Computed values

Crystal	Symmetry	Case	Method	Remark	Result
Cd<sub>4</sub>MgSSe<sub>4</sub>	#44	-	PBE+D3(BJ)	doubtful: the cell isn't fully relaxed	heat of formation -0.73 eV per atom
WTiSi<sub>4</sub>	#22	-	MACE-MPA-0 (machine-learned potential)	-	K<sub>0</sub> 215 GPa
ZrTe2	P-3m1	on the lattice of IrTe2	rVV10	-	lowest ω<sub>opt</sub>(Γ) (< 0 if imaginary) 130.1 cm^-1
CdSnS2	Pmm2	on the lattice of PbSnS2	PBEsol	doubtful	Fermi velocity averaged over the Fermi surface 5.922 10⁵ m/s
Cs<sub>2</sub>GeSnBr<sub>2</sub>Cl<sub>4</sub>	#139	-	PBEsol	doubtful: the gap is so narrow that the bands may be inverted	hole effective mass m<sub>h</sub>* harmonically averaged over directions 0.040 mₑ
VMnLa<sub>2</sub>O<sub>6</sub>	#123	-	vdW-DF-cx	-	average DOS within approximately ±0.2 eV of the Fermi level 0.425 states/eV per atom; DOS spin polarization near E<sub>F</sub> 23.93 %; highest spin magnetic moment among all atomic sites 3.001 μB
K2OsMoO6	P4/mmm	-	PBE	-	heat of formation -1.66 eV per atom
Al<sub>2</sub>InSc<sub>2</sub>N<sub>5</sub>	#166	-	PET-MAD-S 1.6+D3(BJ) (machine-learned potential)	-	cell volume per atom 10.2 Å³/atom
In<sub>2</sub>CuLiSe<sub>4</sub>	#82	under biaxial strain of -1% in the (001) plane	MS2	-	hole effective mass m<sub>h</sub>* harmonically averaged over directions 0.312 mₑ
CrNaO<sub>2</sub>	#12	(001) plane strained biaxially by +3%, remaining dimensions unchanged	PBEsol	-	hole effective mass m<sub>h</sub>* harmonically averaged over directions 2.458 mₑ; highest spin magnetic moment among all atomic sites 2.736 μB; strain-induced change in total energy 17.46 meV/atom; ⟨σ<sub>∥</sub>⟩ (tension positive) 9.225 GPa
rock-salt TiN	Fm-3m	+1.5% uniaxial strain along [111]	PBEsol	-	average DOS within approximately ±0.2 eV of the Fermi level 0.408 states/eV per atom; Fermi velocity averaged over the Fermi surface 7.215 10⁵ m/s; strain-induced change in total energy 2.724 meV/atom; uniaxial normal stress (compression negative) 6.488 GPa
beta-Ge3N4	P63/m	-2.25% uniaxial strain along [1-100]	SCAN	-	theoretical lowest direct band-gap energy E<sub>dir</sub> 2.683 eV
AlBPSb	#160	-	PET-OMAD-S (machine-learned potential)	-	K<sub>0</sub> 87 GPa
AlInZn<sub>3</sub>O<sub>6</sub>	#160	under biaxial strain of -1% in the (0001) plane	PBE	-	theoretical E<sub>gap</sub> 1.27 eV
ReCoCd<sub>2</sub>O<sub>6</sub>	#14	-	r2SCAN	-	net magnetization 0.20 μ_B/atom
WTiSSe3	P3m1	-	PBE	-	average DOS within approximately ±0.2 eV of the Fermi level 0.198 states/eV per atom